DFT results

With LAK with a full core hole on r2SCAN geometries, we obtain for an O atom (neighbours Ga at 1.83 Å (which has 4 O), Zn at 2.07 Å (4 O), Zn at 2.07 Å (3 O), In at 2.14 Å (6 O); 3.06 Å from the defect) at an O vacancy (charge +2; the missing O was bonded to 1 In, 1 Ga and 1 Zn; nearest metals Zn at 2.1 Å, In at 2.5 Å, Ga at 3.0 Å, Ga at 3.1 Å and Ga at 3.5 Å) in amorphous InGaZnO4 (cooled at 270 K/ps) (1 eV broadening, energy scale calibrated to ZnO's measured peak) (remark: not checked against measurements; a learned potential made the glass) an O K-edge absorption cross section at the 1st of 3 peaks of 1.09 Mb, an oxygen K-edge photoabsorption cross section at peak 2 of 3 of 0.99 Mb and an O K-edge NEXAFS cross section at the 3rd of 3 maxima of 0.59 Mb.